{"compound": "Sc3CoSb2", "space_group": "Pnma", "method": "r²SCAN", "crystal elongation from the Wulff construction": 1.07, "degree of flatness of the equilibrium particle shape": 1.008, "Wulff area fraction of the main facet family [%]": 26, "area-weighted mean surface energy from the Wulff construction [J m⁻²]": 1.04, "formation energy of a 5 nm nanoparticle [eV atom⁻¹]": -0.628, "Wadell sphericity of the Wulff polyhedron": 0.94}
{"compound": "BaCa3Ni4(SO4)8", "space_group": "C2", "method": "r2SCAN+U", "maximum magnetic moment on an individual atom [μB]": 1.74, "net magnetization [T]": 0.00, "energy of the lowest non-ferromagnetic order relative to the ferromagnetic state [meV per magnetic atom]": -2}
{"compound": "CuMg17Zn9O27", "space_group": "Cm", "system": "(11-1) surface plane", "method": "r²SCAN", "surface energy γ [J m⁻²]": 0.97}
{"compound": "antiperovskite Sr3GeO", "space_group": "Pnma", "method": "the study of doping limits (r2SCAN, against HSE06's band edges)", "E_C − E_F at the n-type doping limit [eV]": -0.37, "E_F − E_V at the p-type doping limit [eV]": -0.70}
{"compound": "Nb3Al2C", "space_group": "P4132", "system": "interstitial O", "method": "PBEsol", "binding energy for single-O insertion [eV]": 1.98, "change in cell volume induced by one extra oxygen atom [Å³]": 8.5, "net spin moment change of the simulation cell after inserting one oxygen atom [μB]": 0.00}
{"compound": "orthorhombic NaTaO3", "space_group": "Pnma", "method": "r²SCAN", "modulus of rigidity (G) [GPa]": 103, "elastic modulus [GPa]": 247}
{"compound": "CsBiHgSe3", "space_group": "Cmcm", "system": "As_i", "method": "the study of a defect (r2SCAN+rVV10, against HSE06's band edges)", "defect formation energy for a midgap Fermi level, minimized over the allowed atomic chemical potentials [eV]": 0.91, "interstitial formation energy at mid-gap (elemental reference) [eV]": 0.91}
{"compound": "K3SbSe4", "space_group": "R3c", "method": "r2SCAN+rVV10", "formation energy [eV atom⁻¹]": -1.03}